| Crystal | Case | Functional | Remark | ΔBE(Hf 4f7/2) vs. the substrate peak [eV] | Initial-state contribution to the substrate-referenced hafnium 4f7/2 binding-energy shift [eV] | Screening component of the substrate-referenced hafnium 4f7/2 binding-energy shift [eV] |
|---|---|---|---|---|---|---|
| hydroxylated monoclinic HfO2(-111), with 2.3 terminal OH and 2.3 bridging OH per nm² | surface Hf atom (bonded to 6 O, and to N of the adsorbate; 1.8 Å below the adsorbate-free surface's top heavy atom; one of 2 alike) beside the adsorbed product of the step O-H* + Ga(NMe2)3 → O-Ga(NMe2)2* + HNMe2, coverage 0.76 per nm² | r2SCAN ΔSCF on r2SCAN+rVV10 geometries | its lab check passed, but had no case like this; the product may have lower forms; less sure for a transition metal in a compound | 0.09 | 0.07 | 0.02 |